DFT results

| Compound | System | Functional | Remark | O 1s binding energy shift in the initial-state approximation, relative to the O mean in the pristine film [eV] | O 1s binding energy shift without final-state effects, relative to the same atom in the absence of the defect [eV] |
|---|---|---|---|---|---|
| amorphous In-Ga oxide (In:Ga = 1:1) | O atom (bonded to 1 In and 2 Ga; 2.63 Å from the defect) at interstitial H (charge -1; as H on metal; nearest metals Ga at 1.5 Å, In at 2.3 Å, Ga at 3.2 Å, In at 3.3 Å and Ga at 3.3 Å) | r2SCAN meta-GGA | not checked against measurements; a learned potential made the glass; usually not the lowest form at this charge; without the cell's charged background, about 0.2 eV higher per unit of positive charge; with the core hole its sign may differ | -0.18 | -0.67 |